Computed values

the study of doping limits (r²SCAN+rVV10, against HSE06's band edges) predicts that SnInTe (R-3m) has a p-type pinning level E_pin − E_VBM of -0.56 eV.
the study of doping limits (r²SCAN, against HSE06's band edges) predicts that MgCdSn2P4 (I-4) has a p-type pinning level E_pin − E_VBM of 0.50 eV and an n-type dopability limit below the conduction-band minimum (CBM) of -0.06 eV.
the study of doping limits (r²SCAN, against HSE06's band edges) gives RbGe3NbO9 (P-6c2) a p-type pinning level E_pin − E_VBM of 2.02 eV.
the study of doping limits (r²SCAN, against HSE06's band edges) gives Ba4NaB3N6 (Im-3m) a p-type pinning level E_pin − E_VBM of 0.98 eV, an n-type dopability limit below the conduction-band minimum (CBM) of 0.25 eV and a higher of the two doping limits, each measured into the gap from its band edge of 0.98 eV.